DFT results

With r²SCAN+rVV10, we obtain for the (010) surface of Hg4SeS3 (space group Pmn21) (ending in Hg2S2 over Hg2SeS) a specific surface energy of 0.32 J m-2. Calculations on the (100) surface of MnPtS4 (space group C2/m) (ending in 2 S over MnPt) with r²SCAN+rVV10 yield a specific surface energy of 0.18 J m-2.